## CaRh3Ge2 (space group P6/mmm)
HISS results
C44: 93.85 GPa
νH: 0.269
speed of sound (longitudinal, polycrystalline): 5.816 km s⁻¹
transverse sound velocity vt of the polycrystalline aggregate: 3.268 km s⁻¹
Debye temperature from elastic constants: 422.4 K

## Hf4InC2As (space group P-6m2)
MACE-MPA-0 (machine-learned potential) results
C44: 97.36 GPa
νH: 0.256
speed of sound (longitudinal, polycrystalline): 4.764 km s⁻¹
transverse sound velocity vt of the polycrystalline aggregate: 2.727 km s⁻¹
Debye temperature from elastic constants: 352.0 K

## GaScSi2 (space group P-3m1, No. 164)
SevenNet-l3i5 (machine-learned potential) results
C44: 17.20 GPa
νH: 0.434
speed of sound (longitudinal, polycrystalline): 5.042 km s⁻¹
transverse sound velocity vt of the polycrystalline aggregate: 1.724 km s⁻¹
Debye temperature from elastic constants: 221.0 K

## Ga4In3Sb4As3 (space group R3m, No. 160)
SevenNet-l3i5 (machine-learned potential) results
C44: 15.38 GPa
νH: 0.307
calculated Vickers hardness (empirical relation): 2.579 GPa
speed of sound (longitudinal, polycrystalline): 3.406 km s⁻¹
transverse sound velocity vt of the polycrystalline aggregate: 1.796 km s⁻¹
Debye temperature from elastic constants: 192.6 K

## BaHfS3 (space group R-3)
MACE-MPA-0 (machine-learned potential) results
C44: 15.92 GPa
νH: 0.327
speed of sound (longitudinal, polycrystalline): 3.844 km s⁻¹
transverse sound velocity vt of the polycrystalline aggregate: 1.950 km s⁻¹
Debye temperature from elastic constants: 216.0 K

## Hg3Zn4Se3Te4 (space group R3m, No. 160)
Stillinger-Weber (force field) results
C44: 17.86 GPa
νH: 0.348
speed of sound (longitudinal, polycrystalline): 3.378 km s⁻¹
transverse sound velocity vt of the polycrystalline aggregate: 1.632 km s⁻¹
Debye temperature from elastic constants: 180.4 K

## Pd2AuBi4 (space group R-3m)
MACE-MPA-0 (machine-learned potential) results
C44: 21.04 GPa
νH: 0.383
speed of sound (longitudinal, polycrystalline): 2.676 km s⁻¹
transverse sound velocity vt of the polycrystalline aggregate: 1.165 km s⁻¹
Debye temperature from elastic constants: 132.7 K

## CrV2ZnN (space group P4/mmm)
SevenNet-0 (machine-learned potential) results
C44: 44.27 GPa
νH: 0.395
speed of sound (longitudinal, polycrystalline): 7.110 km s⁻¹
transverse sound velocity vt of the polycrystalline aggregate: 2.958 km s⁻¹
Debye temperature from elastic constants: 438.8 K